Within RPBE on rescaled rev-vdW-DF2 geometries, a single hydrogen solute atom on a substitutional site 4.2 Å below the (0001) surface of ruthenium (vacancy formation included, H at the side of the vacancy) (remark: the same calculation in rev-vdW-DF2 missed its lab check on pure metals) is found to have a substitution energy (H taken from gaseous ½ H2, Ru returned to solid Ru) of 2.49 eV. Within rev-vdW-DF2, one Nb_Si substitutional defect at 5.4 Å depth under the C49-TiSi2(021) surface with Si termination (a shortest, c intermediate, b longest axis) (remark: this method missed its lab check on pure metals; the real surface would probably be partly covered by its own adatoms) is found to have a substitution energy (Nb taken from solid Nb, Si returned to solid Si) of 1.27 eV.